With DFT-PBEsol, we obtain for the NaCl-type ScBi(110) surface (6.3-Å-thick slab) a specific surface energy of 1.10 J m-2. With DFT-PBE, we obtain for the zinc-blende ZnSe(110) surface [F4̄3m] (10.0-Å-thick slab) a specific surface energy of 0.32 J m-2. Measurements on it find a surface energy of 0.6 J/m² ((110) face, fracture energy, fracture experiments). Calculations on the PtCuAl₄(110) surface [Cmme] (8.9-Å-thick slab) with DFT-r2SCAN (remark: doubtful: it includes the strain energy of another functional's geometry) yield a specific surface energy of 1.20 J m-2. With DFT-PBEsol, we obtain for the (0001) surface of corundum-type Ti2O3 [R-3c] (4.6 Å film) a specific surface energy of 1.29 J m-2.